DFT results

activated complex through which Ti(CH₃)Cl₃ and Si₂H₆ exchange ligands in the gas phase to form TiH(CH₃)Cl₂ and SiH₃SiH₂Cl, on the singlet surface
functional: ωB97X-D3(BJ)
Si-Cl distance (forming bond): 2.36 Å
Si-Cl Mayer bond order (forming bond): 0.59

the gas-phase silylation SiH2Cl2 + SiH2Cl2 → SiH2ClSiHCl2 + HCl
functional: ωB97X-D3(BJ)
Si-Cl distance (reacting bond in the reactant): 2.04 Å
Si-Cl Mayer bond order (reacting bond in the reactant): 1.18
H-Si distance (reacting bond in the reactant): 1.47 Å
H-Si Mayer bond order (reacting bond in the reactant): 0.94
Hirshfeld charge on the Si in the reactant: 0.35 e

reactant complex for gas-phase oxidative addition of SiH₂Cl₂ to CuI to give Cu(SiH₂Cl)ClI, calculated as a singlet
functional: ωB97X-D3(BJ)
Si-Cl distance (bond that the reaction breaks): 2.11 Å
Si-Cl Mayer bond order (bond that the reaction breaks): 0.92
Cu-Si distance (bond that the reaction forms): 2.89 Å
Cu-Si Mayer bond order (bond that the reaction forms): 0.09
Cu-Cl distance (bond that the reaction forms): 2.24 Å
Cu-Cl Mayer bond order (bond that the reaction forms): 0.48

the transition state of the gas-phase protolysis SiCl(CH3)3 + HI → SiI(CH3)3 + HCl, singlet path
functional: ωB97X-D3(BJ)
Si-Cl distance (breaking bond): 2.58 Å
Si-Cl Mayer bond order (breaking bond): 0.45
H-I distance (breaking bond): 2.09 Å
H-I Mayer bond order (breaking bond): 0.28
Si-I distance (forming bond): 2.93 Å
Si-I Mayer bond order (forming bond): 0.54

the second transition state in the aqueous cleavage of the Si-Cl bond of Si(OH)3-Cl by F⁻, 3 further explicit waters, etchant at 1 mol/L, associative path; at this point: Si-Cl breaks
functional: B3LYP-D4/C-PCM
Si-Cl distance (bond to the leaving group): 2.575 Å
magnitude of the imaginary frequency: 88 cm-1

prereaction complex for the Si(CH₃)₃(OOSi(OSiH₃)₃) + HCl channel of the gas-phase SiCl(CH₃)₃ + Si(OOH)(OSiH₃)₃ reaction, singlet; second reactant: a molecular model of a hydroperoxide; surface modeled: silica
functional: ωB97X-D3(BJ)
Si-Cl distance (bond that the reaction breaks): 2.10 Å
Si-Cl Mayer bond order (bond that the reaction breaks): 0.97
H-O distance (bond that the reaction breaks): 0.98 Å
H-O Mayer bond order (bond that the reaction breaks): 0.93
Si-O distance (bond that the reaction forms): 4.40 Å
Si-O Mayer bond order (bond that the reaction forms): 0.00

the transition state of the gas-phase ligand exchange CuCl + SiH2I2 → CuI + SiH2ClI, singlet path
functional: ωB97X-D3(BJ)
Si-Cl distance (forming bond): 2.71 Å
Si-Cl Mayer bond order (forming bond): 0.30

transition state of the gas-phase reaction SiCl3(CH2CH2CH3) + SiH3OSiOSiH3 → SiCl(OSiH3)2(SiCl2(CH2CH2CH3)), singlet path; second reactant: a molecular model of a twofold Si, which is a silylene; surface modeled: silica
functional: ωB97X-D3(BJ)
Si-Cl distance (breaking bond): 2.15 Å
Si-Cl Mayer bond order (breaking bond): 0.94
Si-Si distance (forming bond): 2.57 Å
Si-Si Mayer bond order (forming bond): 0.66
Si-Cl distance (forming bond): 2.89 Å
Si-Cl Mayer bond order (forming bond): 0.19

reactant complex for gas-phase oxidative addition of SiH₂Cl₂ to RhCl(CO) to give Rh(SiH₂Cl)Cl₂(CO), 2S+1 = 3
functional: ωB97X-D3(BJ)
Si-Cl distance (bond that the reaction breaks): 2.06 Å
Si-Cl Mayer bond order (bond that the reaction breaks): 1.06
Rh-Si distance (bond that the reaction forms): 3.22 Å
Rh-Si Mayer bond order (bond that the reaction forms): 0.03
Rh-Cl distance (bond that the reaction forms): 2.76 Å
Rh-Cl Mayer bond order (bond that the reaction forms): 0.22

SiH₂Cl₂ + SiCl₂ → SiH₂ClSiCl₃ (insertion, gas phase)
functional: ωB97X-D3(BJ)
Si-Cl distance (broken bond, in the product): 3.56 Å
Si-Cl Mayer bond order (broken bond, in the product): 0.03
Si-Si distance (new bond in the product): 2.32 Å
Si-Si Mayer bond order (new bond in the product): 0.91
Si-Cl distance (new bond in the product): 2.04 Å
Si-Cl Mayer bond order (new bond in the product): 1.21

transition state for the gas-phase silylation reaction RhCl(CO)₂ + Si₂Cl₆ → Rh(SiCl₃)(CO)₂ + SiCl₄, step 2 of the 2-step path with 2S+1 = 1
functional: ωB97X-D3(BJ)
Si-Cl distance (bond that the reaction forms): 2.13 Å
Si-Cl Mayer bond order (bond that the reaction forms): 0.91

gas-phase TS for protolytic formation of SiCl₃OCH(CH₃)₂ from SiCl₄ and CH₃CH(CH₃)OH with release of HCl, on the singlet surface
functional: ωB97X-D3(BJ)
Si-Cl distance (breaking bond): 2.60 Å
Si-Cl Mayer bond order (breaking bond): 0.51
H-O distance (breaking bond): 1.08 Å
H-O Mayer bond order (breaking bond): 0.59
Si-O distance (forming bond): 1.74 Å
Si-O Mayer bond order (forming bond): 0.89

second transition state in the aqueous cleavage of the Si-Cl bond of Si(OSiH3)3-Cl (a cluster model of SiO2 with leftover Cl) by F⁻, 3 further explicit waters, etchant at 1 mol/L, associative path; at this point: Si-Cl breaks
functional: B3LYP-D4/C-PCM
Si-Cl distance (bond to the leaving group): 2.691 Å
magnitude of the imaginary frequency: 89 cm-1

first transition state in the aqueous cleavage of the Si-Cl bond of Si(OSiH3)2(OH)-Cl (a cluster model of SiO2 with leftover Cl) by acid hydrolysis with H3O⁺, 3 further explicit waters, etchant at 1 mol/L, associative path; at this point: Si-O forms
functional: B3LYP-D4/C-PCM
Si-Cl distance (bond to the leaving group): 2.158 Å
magnitude of the imaginary frequency: 133 cm-1
Si-O distance (forming bond): 2.261 Å
angle between the forming bond and the bond to the leaving group: 178 degrees

gaseous SiClI⁺, doublet, cation of: chloroiodosilylene
functional: ωB97X-D3(BJ)
Si-Cl distance: 1.967 Å
Si-I distance: 2.325 Å
Cl-Si-I angle: 122 degrees

the product complex of the gas-phase ligand exchange SiCl4 + Al(CH3)3 → SiCl3CH3 + Al(CH3)2Cl, singlet
functional: ωB97X-D3(BJ)
Si-Cl distance (bond that the reaction breaks): 3.76 Å
Si-Cl Mayer bond order (bond that the reaction breaks): 0.02
Al-C distance (bond that the reaction breaks): 3.95 Å
Al-C Mayer bond order (bond that the reaction breaks): 0.00
Si-C distance (bond that the reaction forms): 1.83 Å
Si-C Mayer bond order (bond that the reaction forms): 1.20

the reactant complex of the gas-phase ligand exchange CuCl + Si2H6 → CuH + SiH3SiH2Cl, singlet
functional: ωB97X-D3(BJ)
Si-Cl distance (bond that the reaction forms): 4.33 Å
Si-Cl Mayer bond order (bond that the reaction forms): 0.02

reactant complex of the gas-phase reaction HfCpCl3 + cyclo[OSiH2OSiH2] → Hf(OSiH2OSiH2Cl)CpCl2, singlet; second reactant: a molecular model of a siloxane ring of two Si; surface modeled: silica
functional: ωB97X-D3(BJ)
Si-Cl distance (bond that the reaction forms): 2.96 Å
Si-Cl Mayer bond order (bond that the reaction forms): 0.18

reactant complex for gas-phase oxidative addition of SiH₂Cl₂ to RhCl(CO)₂ to give Rh(SiH₂Cl)Cl₂(CO)₂, calculated as a singlet
functional: ωB97X-D3(BJ)
Si-Cl distance (bond that the reaction breaks): 2.06 Å
Si-Cl Mayer bond order (bond that the reaction breaks): 1.14
Rh-Si distance (bond that the reaction forms): 2.31 Å
Rh-Si Mayer bond order (bond that the reaction forms): 0.81
Rh-Cl distance (bond that the reaction forms): 3.55 Å
Rh-Cl Mayer bond order (bond that the reaction forms): 0.03

reactant complex (RC) of the silylation RhCl(CO)₂(g) + Si₂Cl₆(g) → Rh(SiCl₃)(CO)₂(g) + SiCl₄(g), calculated as a singlet
functional: ωB97X-D3(BJ)
Si-Cl distance (bond that the reaction forms): 3.16 Å
Si-Cl Mayer bond order (bond that the reaction forms): 0.09

pre-reaction complex in the gas-phase reaction of MoOCl₄ with cyclo[OSiH₂OSiH₂] to give MoO(OSiH₂OSiH₂Cl)Cl₃, singlet; second reactant: a molecular model of a siloxane ring of two Si; surface modeled: silica
functional: ωB97X-D3(BJ)
Si-Cl distance (bond that the reaction forms): 3.22 Å
Si-Cl Mayer bond order (bond that the reaction forms): 0.06

transition state for the gas-phase silylation reaction MoO₂Cl₂ + Si₂Cl₆ → MoO₂(SiCl₃)Cl + SiCl₄, on the singlet surface
functional: ωB97X-D3(BJ)
Si-Cl distance (forming bond): 2.33 Å
Si-Cl Mayer bond order (forming bond): 0.65

the gas-phase ligand exchange SiCl4 + BH3 → SiHCl3 + BH2Cl
functional: ωB97X-D3(BJ)
Si-Cl distance (reacting bond in the first reactant): 2.02 Å
Si-Cl Mayer bond order (reacting bond in the first reactant): 1.25
Hirshfeld charge on the Si in the first reactant: 0.34 e
B-H distance (reacting bond in the second reactant): 1.20 Å
B-H Mayer bond order (reacting bond in the second reactant): 0.98
Hirshfeld charge on the B in the second reactant: 0.18 e

first transition state in the aqueous cleavage of the Si-Cl bond of Si(SiH3)3-Cl (a cluster model of silicon after a halogen's etch) by acid hydrolysis with H3O⁺, 3 further explicit waters, etchant at 1 mol/L, associative path; at this point: Si-O forms
functional: B3LYP-D4/C-PCM
Si-Cl distance (bond to the leaving group): 2.238 Å
magnitude of the imaginary frequency: 54 cm-1
Si-O distance (forming bond): 2.451 Å
angle between the forming bond and the bond to the leaving group: 177 degrees